Calculations on HfMoN2 (space group P-3m1) (biaxially strained by -1% in the (0001) plane) with DFT (PBEsol) yield a mean Fermi velocity ⟨vF⟩ of 3.975 10⁵ m/s. Calculations on Fe3CoNi8 (space group Pmmm) with EAM (force field) yield a V/N of 11.1 Å³ per atom.